Calculated properties

* ordered Ge0.125Si0.875 (No. 215), neutral silicon-on-germanium antisite (Si_Ge), 32-atom cell, Ge-rich: SevenNet-0 (machine-learned potential) defect formation energy 0.04 eV
* GaS, neutral sulfur-on-gallium antisite (S_Ga) in a sheet, 36-atom cell: DFT-PBE largest atomic spin magnetic moment 0.274 μB
* MoTiN2 (10-10) surface (No. 164), 9.8 Å film: DFT-PBE (remark: doubtful: it includes the strain energy of another functional's geometry) surface energy per unit area 2.04 J/m^2
* rock-salt InN (Fm-3m), Si substituting for N, 1 in 16: optB88-vdW (remark: doubtful: the moment doesn't fit the electron count, so bands are partly filled on this k-mesh) total magnetic moment per cell 0.770 μB, largest atomic spin magnetic moment 0.149 μB
* Mg4K4Sb3As (No. 107): DFT-PBEsol (remark: doubtful) mean high-frequency relative permittivity 7.582, directionally averaged long-wavelength refractive index 2.754
* SnTiS2Te2 (No. 156), neutral tellurium-on-sulfur antisite (Te_S) (next to 3 Sn), 24-atom cell, from the pure elements: PBE+D3(BJ) defect formation energy 0.75 eV
* MnCoFe4O8 (F-43m): LDA (VWN) (remark: doubtful: it includes the strain energy of another functional's geometry) mixing energy relative to CoFe2O4 and MnFe2O4 in the Fd-3m structure -69.88 meV atom⁻¹
* Fe (0 0 1) surface (No. 225), 3.4 Å film: DFT-PBE (remark: doubtful) density of states N(E) averaged over approximately E_F ± 0.2 eV 2.659 states/eV per atom
* chalcopyrite AgGaSe2 (I-42d), (110) surface, 8.4 Å film: SCAN IP 5.89 eV
* zinc-blende Si0.5Ge0.5 (1 1 0) surface, 13.7 Å film, hydrogen-capped: HSE06@PBE IP 4.76 eV
* B1 LiH (1 1 0) surface, 7.0 Å film: MACE-MPA-0 (machine-learned potential) surface energy per unit area 0.93 J/m^2
* MoGeSi (No. 107): DFT-r2SCAN (remark: doubtful: it includes the strain energy of another functional's geometry) enthalpy of formation -0.26 eV/atom
* Cd, (111) film, about 13 Å thick, with Ge for the outermost Cd: DFT-PBEsol average nearest-neighbor distance 2.965 angstrom, substituent–host NN distance in the slab 2.948 angstrom
* CdZnTe2 (R3m), (11-20) surface, 4.4 Å film: DFT-PBEsol surface energy per unit area 0.24 J/m^2
* VTa2C3 (0 0 1) surface (No. 71), 9.2 Å film: DFT-PBEsol vacuum work function 4.05 eV
* MoW2S4Se2, freestanding sheet: DFT-PBEsol EA 3.82 eV